* O vacancy with 2 N in place of 2 O beside it near the interface of orthorhombic HfO2(100) on amorphous SiO2, depth into orthorhombic HfO$_2$ from interface 1: 0.3 Å: TASK (remark: one site in one model; a metastable level in HSE06; the defect moves or rebonds away from this site; includes a wider rearrangement of the stack; the same calculation in HSE06 missed its lab check) trap level E$_t$(+2/+1) referenced to E$_V$ of orthorhombic HfO$_2$ 1.03 eV, trap level E$_t$(+1/0) referenced to E$_V$ of orthorhombic HfO$_2$ 0.97 eV, trap level E$_t$(0/-1) referenced to E$_V$ of orthorhombic HfO$_2$ 5.43 eV, trap level E$_t$(-1/-2) referenced to E$_V$ of orthorhombic HfO$_2$ 3.84 eV